First-principles data

crystal & space group & system & functional & remark & result & measured \\
\hline
Ti8C5 & R-3m & neutral Ti vacancy (3-fold site), 26-atom cell, Ti-rich & SevenNet-l3i5 (machine-learned potential) & - & defect formation energy 3.5 eV & - \\
Ba2Sr2Mg2P3Cl3 & Cm & - & PBEsol & doubtful: the cell and its end members may not have kept one structure & energy of mixing from Ba4Mg2P3Cl3 and Sr4Mg2P3Cl3 in the C2/m structure 2.154 meV/atom & - \\
ordered TiS0.5Se1.5 & P3m1, no. 156 & As substitutional on Se (site 2 of 3), 1 in 12 & r2SCAN+D3(BJ) & - & density of states within about 0.4 eV of the Fermi level 0.276 states/eV per atom & - \\
VCl3 & - & sheet & PBEsol & doubtful & density of states within about 0.4 eV of the Fermi level 0.741 states/eV per atom; spin polarisation near the Fermi level 100 % & - \\
AuInSe2 & R3m & sheet, 2 layers & PBE+D3(BJ) & - & density of states within about 0.2 eV of the Fermi level 0.158 states/eV per atom & - \\
TaWS2Se2 & P3m1, no. 156 & As substitutional on S (next to 3 W), under -2.4% of biaxial strain in the (0001) plane, 12.5% As & PBE+D3(BJ) & - & density of states within about 0.4 eV of the Fermi level 0.501 states/eV per atom & - \\
ordered GaTe0.25Se0.75 & P2/m, no. 10 & nanosheet, 1 layer & PBE+D3(BJ) & - & energy of formation -0.4 eV/atom & - \\
lime (CaO) & - & (110)-oriented surface, 3.4 Å film & HSE06@PBE & - & computed band gap 3.7 eV & bulk CaO (Fm-3m): band gap = 7.03 eV \\